(100) In3Mg surface (I4/mmm, no. 139), film thickness 11.5 Å by PBE+D3(BJ) => density of states within about 0.2 eV of the Fermi level 0.389 states/eV per atom
(10-10) NbHfC2 surface (R-3m, no. 166), film thickness 3.7 Å by r²SCAN => density of states within about 0.2 eV of the Fermi level 0.279 states/eV per atom
RuIrSi4 (R-3m), (11-20) surface, 4.0 Å film by DFT-LDA => density of states within about 0.2 eV of the Fermi level 0.622 states/eV per atom
(110) AlMoTi2 surface (Fm-3m, no. 225), film thickness 8.9 Å by DFT-LDA => density of states within about 0.2 eV of the Fermi level 1.003 states/eV per atom
ZrHfN2 (P4/mmm, no. 123) by GGA-PBE => density of states within about 0.2 eV of the Fermi level 0.311 states/eV per atom, mean Fermi velocity 10.17 10⁵ m/s, shear modulus (Hill average) 154.1 GPa, Young's modulus (Hill average) 386.1 GPa, elastic constant C11 463.2 GPa, elastic constant C12 211.8 GPa
PtCu, (11-20) film, about 10 Å thick ({110} on the underlying cubic axes) by r²SCAN (remark: doubtful) => density of states within about 0.2 eV of the Fermi level 0.516 states/eV per atom
CoSi2, (110)-cut slab, with a thickness of about 9 Å by r²SCAN => density of states within about 0.2 eV of the Fermi level 0.521 states/eV per atom
Co2Fe, (0001)-cut slab, t_film ≈ 12 Å, surface ∥ parent {111}_cubic, outermost Co → Pt by GGA-PBEsol (remark: doubtful) => density of states within about 0.2 eV of the Fermi level 0.808 states/eV per atom, spin polarisation near the Fermi level -46.47 %
(001) HgNa surface (Cmcm, no. 63), film thickness 10.7 Å by GGA-PBEsol => density of states within about 0.2 eV of the Fermi level 0.366 states/eV per atom
(11-20) PdPtSbBi surface (P3m1, no. 156), film thickness 6.3 Å by GGA-PBEsol => density of states within about 0.2 eV of the Fermi level 0.492 states/eV per atom
PtTaAs2Br2 (Pm, no. 6) by optB88-vdW => density of states within about 0.2 eV of the Fermi level 0.384 states/eV per atom
TiSeTe (P3m1, no. 156), ultrathin sheet, 1-layer by PBE+rVV10L => density of states within about 0.2 eV of the Fermi level 0.452 states/eV per atom
(001) GaPd2 surface (Pnma, no. 62), film thickness 11.7 Å by r2SCAN+rVV10 => density of states within about 0.2 eV of the Fermi level 0.383 states/eV per atom
(010) TiTaO4 surface (Cmmm, no. 65), film thickness 10.2 Å by GGA-PBE => density of states within about 0.2 eV of the Fermi level 0.431 states/eV per atom, spin polarisation near the Fermi level 77.96 %, largest spin moment on one atom 0.436 μB
TaW6 (C2/m) by r²SCAN => density of states within about 0.2 eV of the Fermi level 0.365 states/eV per atom
ReMo4 (C2/m, no. 12) by optB88-vdW => density of states within about 0.2 eV of the Fermi level 0.838 states/eV per atom
Cu2NiCo (Pmmm, no. 47) by r²SCAN => density of states within about 0.2 eV of the Fermi level 0.834 states/eV per atom, mean Fermi velocity 3.192 10⁵ m/s, spin polarisation near the Fermi level -64.76 %, largest spin moment on one atom 1.946 μB
Ag, (0001)-cut slab, roughly 7 Å in thickness, outermost Ag sites occupied by Au by DFT-LDA => density of states within about 0.2 eV of the Fermi level 0.307 states/eV per atom
(110) beta-CuPd surface, film thickness 12.8 Å by r²SCAN (remark: doubtful) => density of states within about 0.2 eV of the Fermi level 0.641 states/eV per atom
MoWSi4, (100)-cut slab, thickness ≈ 9 Å, indexed as {110} in the underlying tetragonal cell by GGA-PBE => density of states within about 0.2 eV of the Fermi level 0.479 states/eV per atom
Ta (Im-3m), (110) surface, 7.0 Å film by GGA-PBE => density of states within about 0.2 eV of the Fermi level 1.365 states/eV per atom
(001) SnAgAu2 surface (Cmcm, no. 63), film thickness 4.9 Å by r²SCAN (remark: doubtful) => density of states within about 0.2 eV of the Fermi level 0.362 states/eV per atom
(11-20) GeSb2Se4 surface (R-3m, no. 166), film thickness 5.7 Å by GGA-PBEsol (remark: doubtful: the cell's symmetry or starting geometry may have kept it from a lower structure) => density of states within about 0.2 eV of the Fermi level 0.443 states/eV per atom
(001) Ni5Pd surface (P2/m, no. 10), film thickness 6.1 Å by vdW-DF-cx => density of states within about 0.2 eV of the Fermi level 1.914 states/eV per atom, spin polarisation near the Fermi level -84.29 %, largest spin moment on one atom 0.742 μB
(010) Al2ZnNiZr2 surface (C2/m, no. 12), film thickness 5.7 Å by vdW-DF-C09 => density of states within about 0.2 eV of the Fermi level 0.830 states/eV per atom
Al3Cu4 (R-3m, no. 166) by RPBE => density of states within about 0.2 eV of the Fermi level 0.305 states/eV per atom
Pd2Ni3 (C2/m) by GGA-PBEsol => density of states within about 0.2 eV of the Fermi level 1.655 states/eV per atom, spin polarisation near the Fermi level -80.28 %, largest spin moment on one atom 0.811 μB
epsilon-Cu3Sn (Pmmn) by DFT-LDA => density of states within about 0.2 eV of the Fermi level 0.260 states/eV per atom
NbSSe (P-3m1, no. 164) by DFT-LDA => density of states within about 0.2 eV of the Fermi level 0.892 states/eV per atom
rock-salt InAs by DFT-LDA => density of states within about 0.2 eV of the Fermi level 0.605 states/eV per atom, mean Fermi velocity 8.257 10⁵ m/s
W3Mo2 (C2/m) by DFT-LDA => density of states within about 0.2 eV of the Fermi level 0.524 states/eV per atom
MoTiS4 (Cm, no. 8) by GGA-PBEsol => density of states within about 0.2 eV of the Fermi level 0.577 states/eV per atom